First-principles data

Zr₆N₅O (C2/m, No. 12)
functional: HISS
calculated Eg: 0.00 eV